Simulation summary

Within r2SCAN with hybrid band edges, a-Er0.6La0.4O1.5 on 4H-SiC (remark: a learned potential made the glass; 4f levels left out) is found to have a hole barrier of 2.048 eV.